At the ωB97M-V//ωB97X-D3(BJ) level, gaseous Cr(C2H4)(CO)4 (name: tetracarbonyl(ethylene)chromium) (remark: a ground state's spin is unsure) shows a change in the cation's energy on relaxing from the neutral's geometry of -0.55 eV.
At the DFT (r2SCAN) level, near-interfacial oxygen vacancy in the Al2SiO5/GaN(0001) system (1.1 Å into the amorphous Al2SiO5 from interface 2, the N face, (000-1), of GaN against Al2SiO5, total charge 0, reaction: among the atoms of the O vacancy + H2, a step that breaks Al-Si and H-H and forms Al-H, Al-H, Al-H, O-Si and Si-H) (remark: one path at one site in one model; a more direct path may be much lower; only H's modes are counted, with one too many at the saddle; not checked against measurements) shows a zero-point correction to the forward barrier (with hydrogen) of 0.066 eV, a zero-point correction to the forward barrier (with deuterium) of 0.047 eV, a zero-point correction to the reverse barrier (with hydrogen) of -0.020 eV, a zero-point correction to the reverse barrier (with deuterium) of -0.014 eV, a zero-point correction to the reaction energy (with hydrogen) of 0.086 eV and a zero-point correction to the reaction energy (with deuterium) of 0.061 eV.